First-principles data

HSE06+D3(BJ) predicts that I4SSeSr4 (C2/m, monoclinic) (remark: doubtful: it includes the strain energy of another functional's geometry) has an energy of mixing from Sr2SI2 and Sr2SeI2 in the P-3m1 structure of 2.148 meV/atom.